DFT results

ErNi2B2(101) slab [C2/c], top layer NiB, then Er
functional: r2SCAN meta-GGA
outer atoms move out from slab middle (B): -0.05 Å
outer atoms move out from slab middle (Ni): -0.08 Å

Ga2AlVO6 [C2/c], (100) surface, ending in Ga over O
functional: r²SCAN+U
outer atoms move out from slab middle (Ga): -0.64 Å

Sc8CoCu2(100) slab [C2/m], top layer Sc, then Cu
functional: r2SCAN meta-GGA
outer atoms move out from slab middle (Sc): 0.01 Å

Pd6Te(01-12) slab [R-3m], top layer Pd, then Pd, Pd and Te
functional: r2SCAN meta-GGA
outer atoms move out from slab middle (Pd): -0.21 Å